DFT results

formula; theory; remark; result
free-standing 2H-WS2 monolayer with Pb at the W site; HSE06; "the same atoms are lower as another defect; not checked against measurements"; formation energy in the neutral charge state with chemical potentials from fcc Pb and bcc W 7.41 eV
C_i (intralayer) in free-standing monolayer 2H-MoS2; rev-vdW-DF2; "the same atoms are lower as another defect; not checked against measurements"; formation energy when neutral (from graphite) 4.70 eV
Ru on Se's site in free-standing monolayer 2H-WSe2; rev-vdW-DF2; "a lower bound, as the guest's own compounds aren't counted; not checked against measurements"; "neutral-state formation energy at W-rich chemical potentials, with hexagonal close-packed ruthenium as the Ru source 3.96 eV; neutral-state formation energy at Se-rich chemical potentials, with hexagonal close-packed ruthenium as the Ru source 4.70 eV"